Calculated properties

Crystal  Case  Functional  Remark  C_Q (e²qQ/h) of ¹⁷O [MHz]
low-density a-InGaZnO4 model with ρ = 4.75 g·cm⁻³  O atom (bonded to 1 In, 1 Ga and 2 Zn; 2.68 Å from the defect) at interstitial H (charge -1; as a hydroxyl; nearest metals In at 2.5 Å, Zn at 2.5 Å, In at 2.8 Å, Ga at 2.9 Å and In at 3.0 Å)  LAK on r²SCAN geometries  such values missed their lab check; a learned potential made the glass; metals trap two of the electrons, and in HSE06 such forms are almost never as stable as charge +1  3.11